First-principles data

When a Ga atom (with a share of the trapped electrons; neighbours O at 1.96, 1.96 and 1.96 Å; nearest metal In at 2.67 Å; 1.53 Å from the defect) at an O vacancy holding one H (charge -1; as H on metal; the missing O was bonded to 1 In and 2 Ga; nearest metals Ga at 1.5 Å, In at 1.6 Å, Ga at 2.3 Å, Ga at 3.3 Å and Zn at 3.6 Å) in amorphous mixed oxide of indium, gallium and zinc in the atomic proportions 1:4:1 is calculated with HSE06 on r²SCAN geometries (remark: such values missed their lab check; a learned potential made the glass; metals trap two of the electrons, and in HSE06 such forms are almost never as stable as charge +1), the gallium-71 quadrupolar coupling C_Q is -17.5 MHz and the quadrupolar asymmetry is 0.32.
We ran r²SCAN on a Ga atom (bonded to 4 O at 1.84 to 1.90 Å) (the lower in coupling of 2 such) in amorphous mixed oxide of indium, gallium and zinc in the atomic proportions 3:2:1 (pristine, quenched model 2) (remark: such values missed their lab check; a learned potential made the glass) and found that its gallium-71 quadrupolar coupling C_Q is 18.8 MHz and its quadrupolar asymmetry is 0.55.